the reaction Ru(acac)* + H* → Ru* + Hacac* on Al/Ru-terminated RuAl(110), Hacac: acetylacetone (enol), acac: acetylacetonate by rev-vdW-DF2 (remark: the saddle is only one stage's, and another may be higher; a much lower path may exist; DFT didn't follow the whole path) => stretched Ru-O bond length in the TS geometry (bond breaking) 2.17 Å, d(O–H) at the transition state for the incipient bond 1.32 Å, rigid-slab imaginary frequency at the first-order saddle point, given as a positive number 1126 cm⁻¹, net Bader charge of the adsorbate at the transition state -1.84 e, zero-point energy correction to the forward activation energy -0.07 eV